| crystal | space group | system | functional | remark | mean phonon thermal conductivity at 300 K from Boltzmann transport with the HSE06 hybrid functional [W m-1 K-1] | smallest eigenvalue of κ_lat (HSE06, phonon BTE, T = 300 K) [W m-1 K-1] | anisotropy factor κ_lat(max)/κ_lat(min) at T = 300 K from the BTE with the HSE06 hybrid functional |
|---|---|---|---|---|---|---|---|
| Hg3ZnTe4 | I-42m | temperature: 300 | Boltzmann equation in the hybrid HSE06 | k-mesh untested | 1.01 | 1.01 | 1.01 |